compound; symmetry; case; theory; remark; result
half-Heusler LiAlSn; F4̄3m, No. 216; -; GGA-PBEsol; -; atomic volume 22 Å3/atom
rhombohedral In₂NAs; R3m, No. 160; same cell size and shape as In₂NP; HSE03; -; calculated energy band gap 0.0 eV
monoclinic Al₃GaTeSe₂S; Pm, No. 6; -; PET-MAD-S 1.6+D3(BJ) (machine-learned potential); -; atomic volume 26 Å3/atom
PtCoO2; R-3m; -1.5% biaxial strain in the (10-10) plane; r2SCAN+SOC; -; "strain energy 8.696 meV atom⁻¹; mean biaxial stress (tension positive) -9.263 GPa"
rhombohedral LaPt₂Al; R3̄m, No. 166; -; GGA-PBEsol; -; "single-crystal elastic constant C13 84.36 GPa; single-crystal elastic constant C33 134.1 GPa; single-crystal elastic constant C44 30.64 GPa; Poisson's ratio (Voigt–Reuss–Hill average) 0.347; longitudinal sound speed in the polycrystalline material 3.776 km/s; S-wave velocity of the polycrystalline material 1.826 km/s"
cubic Fr₂YInI₆; Fm3̄m, No. 225; -; PET-MAD-S 1.6 (machine-learned potential); without LO-TO splitting; maximum zone-center phonon frequency (no LO-TO splitting) 149 1/cm
SrAgBi; P63mc; -; GGA-PBEsol; without LO-TO splitting; maximum zone-center phonon frequency (no LO-TO splitting) 141 1/cm
hexagonal Ta₅WN₆; P6̄, No. 174; -; GGA-PBEsol; -; "single-crystal elastic constant C33 668.0 GPa; single-crystal elastic constant C44 185.3 GPa; Poisson's ratio (Voigt–Reuss–Hill average) 0.282; longitudinal sound speed in the polycrystalline material 6.184 km/s; S-wave velocity of the polycrystalline material 3.406 km/s; θ_D^el 506.3 K"
cubic Zr₃SiC; Pm3̄m, No. 221; -; MACE-MPA-0 (machine-learned potential); -; formation energy from the elements -0.5 eV per atom
trigonal ZrSn₂S₃Se₃; P3m1, No. 156; -; r2SCAN+D3(BJ); -; formation energy from the elements -0.9 eV per atom
Hf2SnGeO8; I-4m2; -; HSE; -; calculated energy band gap 5.0 eV
rhombohedral Rb₂InBiI₆; R3, No. 146; at 3 GPa; GGA-PBEsol; -; atomic volume 38 Å3/atom
orthorhombic Ca₂ScO₃; Immm, No. 71; -; MACE-MPA-0 (machine-learned potential); -; "modulus of rigidity (Hill average) 67.29 GPa; modulus of elasticity (Hill average) 165.9 GPa; Poisson's ratio (Voigt–Reuss–Hill average) 0.233; longitudinal sound speed in the polycrystalline material 7.380 km/s; S-wave velocity of the polycrystalline material 4.354 km/s; θ_D^el 603.3 K"
TiIrAgAl6; P4mm; -; PET-OMat-S (machine-learned potential); -; atomic volume 19 Å3/atom
Y2NiZnSi2; Pmm2; at 10 GPa; GGA-PBEsol; doubtful: it relaxed to a cell whose proportions differ from the given one's by over 8%; lowest optical phonon frequency at Γ (imaginary shown as negative) 129.9 1/cm
KLiBe2P2; C2/m; -; r²SCAN; -; maximum zone-centre vibrational frequency of the computational cell 651.4 1/cm